Calculated properties

With r2SCAN+U shifted to the HSE06 gap, we obtain for LiCrF4 (P21/c) a threshold energy for direct absorption of 1 per micrometer of 5.43 eV, a calculated blueshift of the absorption onset from the bandgap of 0.26 eV, a threshold energy for direct absorption of 10 per micrometer of 7.06 eV, an α_dir(589 nm) of 0.00 per μm and a limiting efficiency of a 0.5-micrometre-thick solar cell based on the direct absorption spectrum of 0.0 %.

With r2SCAN shifted to the HSE06 gap, we obtain for Zn4BeS5 (I-4m2) a threshold energy for direct absorption of 1 per micrometer of 3.80 eV, a calculated blueshift of the absorption onset from the bandgap of 0.04 eV, a threshold energy for direct absorption of 10 per micrometer of 4.67 eV, an α_dir(589 nm) of 0.00 per μm and a limiting efficiency of a 0.5-micrometre-thick solar cell based on the direct absorption spectrum of 0.3 %.

With r2SCAN shifted to the HSE06 gap, we obtain for TaO2(OH) (P1) a threshold energy for direct absorption of 1 per micrometer of 4.65 eV, a calculated blueshift of the absorption onset from the bandgap of 0.35 eV, a threshold energy for direct absorption of 10 per micrometer of 5.16 eV, an α_dir(589 nm) of 0.00 per μm and a limiting efficiency of a 0.5-micrometre-thick solar cell based on the direct absorption spectrum of 0.0 %.

Calculations on triclinic K6NiO8Si2 (P-1, #2) with r2SCAN+U shifted to the HSE06 gap yield a threshold energy for direct absorption of 1 per micrometer of 5.44 eV, a calculated blueshift of the absorption onset from the bandgap of 1.00 eV, a threshold energy for direct absorption of 10 per micrometer of 5.95 eV, an α_dir(589 nm) of 0.00 per μm and a limiting efficiency of a 0.5-micrometre-thick solar cell based on the direct absorption spectrum of 0.0 %.

With r2SCAN+rVV10 shifted to the HSE06 gap, we obtain for KAuCl2 (R-3m) a threshold energy for direct absorption of 1 per micrometer of 4.92 eV, a calculated blueshift of the absorption onset from the bandgap of 0.83 eV, a threshold energy for direct absorption of 10 per micrometer of 6.15 eV, an α_dir(589 nm) of 0.00 per μm and a limiting efficiency of a 0.5-micrometre-thick solar cell based on the direct absorption spectrum of 0.0 %.

Calculations on rhombohedral NaS6UY2 (R3, #146) with r2SCAN+rVV10 shifted to the HSE06 gap yield a threshold energy for direct absorption of 1 per micrometer of 3.07 eV, a calculated blueshift of the absorption onset from the bandgap of 0.24 eV, a threshold energy for direct absorption of 10 per micrometer of 3.67 eV, an α_dir(589 nm) of 0.00 per μm and a limiting efficiency of a 0.5-micrometre-thick solar cell based on the direct absorption spectrum of 3.0 %.

Calculations on rhombohedral AuNa3S2 (R-3c, #167) with r2SCAN shifted to the HSE06 gap yield a threshold energy for direct absorption of 1 per micrometer of 3.99 eV, a calculated blueshift of the absorption onset from the bandgap of 0.54 eV, a threshold energy for direct absorption of 10 per micrometer of 4.31 eV, an α_dir(589 nm) of 0.00 per μm and a limiting efficiency of a 0.5-micrometre-thick solar cell based on the direct absorption spectrum of 0.0 %.

Calculations on monoclinic C4H16Ga2MnN4S4 (C2/c, #15) with r2SCAN+rVV10 shifted to the HSE06 gap yield a threshold energy for direct absorption of 1 per micrometer of 4.21 eV, a calculated blueshift of the absorption onset from the bandgap of 0.09 eV, a threshold energy for direct absorption of 10 per micrometer of 6.02 eV, an α_dir(589 nm) of 0.00 per μm and a limiting efficiency of a 0.5-micrometre-thick solar cell based on the direct absorption spectrum of 0.0 %.

Calculations on rhombohedral AgBi2O6V (R3, #146) with r2SCAN shifted to the HSE06 gap yield a threshold energy for direct absorption of 1 per micrometer of 2.77 eV, a calculated blueshift of the absorption onset from the bandgap of 0.11 eV, a threshold energy for direct absorption of 10 per micrometer of 2.80 eV, an α_dir(589 nm) of 0.00 per μm and a limiting efficiency of a 0.5-micrometre-thick solar cell based on the direct absorption spectrum of 7.2 %.

Calculations on hexagonal CuGeS7Y3 (P63, #173) with r2SCAN shifted to the HSE06 gap yield a threshold energy for direct absorption of 1 per micrometer of 3.12 eV, a calculated blueshift of the absorption onset from the bandgap of 0.26 eV, a threshold energy for direct absorption of 10 per micrometer of 3.56 eV, an α_dir(589 nm) of 0.00 per μm and a limiting efficiency of a 0.5-micrometre-thick solar cell based on the direct absorption spectrum of 3.3 %.

Calculations on trigonal RaSe3Sr2 (P-3m1, #164) with r2SCAN+rVV10 shifted to the HSE06 gap yield a threshold energy for direct absorption of 1 per micrometer of 3.38 eV, a calculated blueshift of the absorption onset from the bandgap of 0.44 eV, a threshold energy for direct absorption of 10 per micrometer of 3.58 eV, an α_dir(589 nm) of 0.00 per μm and a limiting efficiency of a 0.5-micrometre-thick solar cell based on the direct absorption spectrum of 1.5 %.

Calculations on trigonal BiCl6CsPb (P312, #149) with r2SCAN shifted to the HSE06 gap + SOC yield a threshold energy for direct absorption of 1 per micrometer of 3.67 eV, a calculated blueshift of the absorption onset from the bandgap of 0.12 eV, a threshold energy for direct absorption of 10 per micrometer of 3.85 eV, an α_dir(589 nm) of 0.00 per μm and a limiting efficiency of a 0.5-micrometre-thick solar cell based on the direct absorption spectrum of 0.7 %.